Compound	Symmetry	Case	Theory	Remark	Result
Zn$_{2}$NiO$_{3}$	P-3m1	-	PET-OMat-S (machine-learned potential)	-	Voigt–Reuss–Hill shear modulus 66.42 GPa; E$_{Hill}$ 176.7 GPa; second-order elastic constant C$_{11}$ 274.6 GPa; second-order elastic constant C$_{12}$ 131.4 GPa; second-order elastic constant C$_{13}$ 116.9 GPa; second-order elastic constant C$_{33}$ 278.2 GPa
ordered Hf$_{0.75}$Zr$_{0.25}$O$_{2}$	Amm2	+2% uniaxial strain along [001]	DFT (PBEsol)	-	volume per atom 11.1 Å3/atom
ordered W$_{0.6}$Mo$_{0.4}$Si$_{2}$	C2/m	+1% uniaxial strain along [001]	DFT (PBEsol)	-	maximum distance from Si to its first-shell neighbors 2.640 angstrom; mean transverse strain ε$_{trans}$ -0.181 %
ordered Sn$_{0.5}$Ge$_{0.5}$	C2/m	-	DFT (PBE)	-	volume per atom 23.9 Å3/atom
BaSrHfTiO$_{6}$	F-43m	-0.8% biaxial strain in the (001) plane	DFT (PBEsol)	-	volume per atom 13.0 Å3/atom
rock-salt LuS	Fm-3m	-2% biaxial strain in the (110) plane	DFT (PBEsol)	-	energy relative to the unstrained structure 9.316 meV/atom; average in-plane stress (tensile positive) -4.242 GPa
CaYAsS	P4/mmm	-	DFT (PBEsol)	-	formation energy from the elements -1.86 eV/atom
Cd$_{2}$MgZnTe$_{4}$	P222$_{1}$	-	PBE0@PBE	-	calculated direct band gap 2.739 eV
PbSrHf2O6	Amm2	-	DFT (PBE)	-	lowest optical phonon frequency at Γ (imaginary shown as negative) -36.09 1/cm
ordered GeS$_{0.25}$Se$_{0.75}$	Pm	-	GW (G0W0@PBEsol)	-	calculated direct band gap 1.297 eV
AuGaGeSe$_{4}$	I-4	-	DFT-LDA	doubtful: it includes the strain energy of another functional's geometry	formation energy from the elements -0.26 eV/atom
Ca$_{2}$VN$_{3}$	C2/c	+0.75% biaxial strain in the (001) plane	DFT (PBEsol)	-	lowest optical phonon frequency at Γ (imaginary shown as negative) 78.55 1/cm; mean electronic dielectric constant ε$_{∞}$ 7.047; n$_{avg}$ (long-wavelength limit, mean over directions) 2.655
Ge$_{2}$Si	P3m1	-0.75% uniaxial strain along [11-20]	Tersoff (force field)	-	energy relative to the unstrained structure 0.550 meV/atom; σ$_{uniaxial}$ (tensile > 0) -1.080 GPa
Se (elemental selenium)	C2/m	-	PBE+D3	doubtful	density of states within about 0.2 eV of the Fermi energy 0.254 states/eV per atom
Ti$_{2}$HfCN$_{2}$	P3m1	-	DFT (PBEsol)	-	density of states within about 0.2 eV of the Fermi energy 0.363 states/eV per atom
TaNbSe$_{2}$S$_{2}$I$_{4}$	-	2D slab, +0.75% uniaxial strain in its plane, at right angles to a shortest lattice vector	DFT (PBE)	-	IP 5.03 eV
PbCd$_{2}$Te$_{3}$	P3m1	on the lattice of HgCd2Te3	PBE+D3	-	calculated band gap 0.76 eV
Pb2ZrTiO6	P4/mmm	-	SevenNet-0 (machine-learned potential)	-	formation energy from the elements -2.35 eV/atom
In$_{2}$NSb	P-4m2	-	DFT (PBE)	-	formation energy from the elements 0.31 eV/atom
AlGaZnO$_{4}$	R3m	-	DFT (PBE)	-	orientationally averaged effective hole mass (harmonic average) 1.195 m_0
In$_{4}$Ga$_{2}$N$_{3}$As$_{3}$	Cm	-	DFT (PBE)	-	volume per atom 20.3 Å3/atom
MnPtNi$_{6}$	P4/mmm	at 20 GPa	DFT (PBE)	-	volume change -8.470 %
V$_{2}$GeO$_{4}$F$_{2}$	Pnma	+1% biaxial strain in the (100) plane	DFT (PBEsol)	-	net magnetic moment μ 0.44 μ_B/atom
RuFe	R-3m	-	PET-OMat-S (machine-learned potential)	not the ground state	Debye temperature from elastic constants 434.5 K